Within DFT-r2SCAN, Fe5Co [P-3m1] is found to have a saturation magnetic polarisation Js of 2.53 T and a spin polarisation at the Fermi level of -61 %.

Ca2NiAl4Ge2 [I4/mmm] was studied in DFT-r2SCAN, where its volume equals 18.9 Å3/atom.

K2Dy2USe6 [C2/m] was studied in r²SCAN+rVV10, where its volume equals 31.0 Å3/atom.

Within r²SCAN+U, BiMn2O2(PO4) [Pnma] is found to have a slope of Eg versus pressure of -41.5 meV/GPa, a computed V(dE_g/dV) of 3.65 eV, a computed rate of change of the minimum vertical gap with the natural logarithm of volume of 3.53 eV, a logarithmic derivative of the magnetic moment with respect to volume of 0.07 and a K of 87.9 GPa.

Within DFT-r2SCAN, Ca6Pd2AuN [P2_1/c] is found to have a Pd 4d electron count per atom (filled states) of 9.7, a Pd 4d-band center vs. EF (occupied states) of -2.72 eV, an Au 5d electron count per atom (filled states) of 9.9, an Au 5d-band center vs. EF (occupied states) of -4.77 eV, a N 2p electron count per atom (filled states) of 4.9 and a N 2p-band center vs. EF (occupied states) of -2.39 eV.

Ir3Te4Se2 [C2/m] was studied in DFT-r2SCAN, where its iridium 5d density of states at the Fermi energy per eV per iridium atom equals 0.19, its tellurium 5s density of states at the Fermi energy per eV per tellurium atom equals 0.022, its tellurium 5p density of states at the Fermi energy per eV per tellurium atom equals 0.10 and its selenium 4p density of states at the Fermi energy per eV per selenium atom equals 0.20.

Within DFT-r2SCAN, Sc5Rh6Au [Immm] is found to have a wavelength of the reflectance dip of 410 nm and a reflectance at the dip minimum of 39 %.

NiPdAl2 [P4/mmm] was studied in DFT-r2SCAN, where its intensity reflection coefficient at 450 nm equals 44 %, its intensity reflection coefficient at 550 nm equals 27 %, its intensity reflection coefficient at 633 nm equals 39 % and its intensity reflection coefficient at 650 nm equals 46 %.